crystal & case & theory & remark & charge of the central Mo in Knizia's intrinsic atomic orbital scheme [e] & IAO charge q(O) of the leaving atom [e] \\
\hline
the second transition state in the aqueous cleavage of the Mo-O bond of MoO2(OH)-OMoO2OH (a cluster model of MoO3) by H2PO4⁻ & 3 further explicit waters, etchant at 1 mol/L, a path on which the metal first binds the new group; at this point: Mo-O breaks & ωB97M-V/SMD//B3LYP-D4 & the vibrations don't confirm a saddle & 1.95 & -0.77 \\